DFT results

formula, system, theory, remark, O 1s BE shift (initial state only) vs. mean O BE of the defect-free film [eV], "O 1s binding energy shift in the initial-state approximation, relative to the same atom without the defect [eV]"
amorphous InGaZnO4 of low density (5.24 g/cm³), "O atom (neighbours Ga at 1.90 Å (which has 4 O), Ga at 1.90 Å (5 O), Zn at 2.03 Å (5 O), Zn at 2.23 Å (4 O); 3.82 Å from the defect) at an O vacancy holding two H (charge 0; as two H on metals; the missing O was bonded to 2 In and 2 Zn; nearest metals In at 1.9 Å, In at 2.2 Å, Zn at 2.3 Å, Zn at 2.3 Å and Ga at 3.4 Å)", r²SCAN, not checked against measurements; a learned potential made the glass; with the core hole its sign may differ, 0.35, -0.35